We ran RPBE//rev-vdW-DF2 on F atom transfer from adsorbed SiClF3 to the Si-terminated NbSi2(10-12) surface, leaving SiClF2* (remark: not checked against measurements) and found that its reaction energy (each species adsorbed separately) is 0.11 eV.